DFT results

compound; space group; theory; bulk modulus B [GPa]
Hf18Si19; P-4m2; r2SCAN; 157
ScHgB; R-3m; r2SCAN; 100
BaPbSnTeSe2; Pmn21; r2SCAN+rVV10; 38
PdS2; C2/c; r2SCAN+rVV10; 67
Ba5Nb2O9(O2); C2/c; r2SCAN; 83
Sc3ZrGaSi2Te; Cmcm; r2SCAN+rVV10; 77
Cs5BiHfO3; Cmc21; r2SCAN+rVV10; 12
Gd2MnN3; Immm; r2SCAN; 168
RaSmCdPSe2; Cmcm; r2SCAN+rVV10; 47
Na3Sr2TaO6; Fddd; r2SCAN; 88
Ba8Ta16O31; I4/mmm; r2SCAN; 188
NaInP2S6; R3; r2SCAN+rVV10; 26
Hf7N8; R-3m; r2SCAN+rVV10; 249
Si2As2H7; P21/c; r2SCAN; 4
FeGaCrO4; P4122; r2SCAN+U; 205
ZnIn2SiP4; Pc; r2SCAN+rVV10; 81